We ran r²SCAN on MoAlB4 (P6/mmm, hexagonal) and found that its shear modulus is 145 GPa and its E is 363 GPa. We ran HSE on defect chalcopyrite CdGa2Te4 and found that its calculated E_gap is 1.95 eV. When Be2NH (R-3m, rhombohedral) is calculated with GGA-PBE, the calculated E_gap is 3.48 eV. When Na2Tl2Pb (P41212) is calculated with r²SCAN, the calculated E_gap is 0.00 eV. When ThAsS (P4/nmm) is calculated with r²SCAN, the D_calc is 8.31 g cm⁻³, the cohesive energy E_c is 5.68 eV atom⁻¹ and the electronic DOS g(E_F) is 0.342 per eV per atom. When Na3MgNbO5 (P-1, triclinic) is calculated with HSE, the calculated E_gap is 5.49 eV. When RaBaF4 (R-3m, rhombohedral) is calculated with r²SCAN, the electronic contribution to the dielectric constant from r2SCAN is 2.29. When GdTaB4 (P6/mmm, hexagonal) is calculated with r²SCAN, the volume is 10.5 Å^3/atom.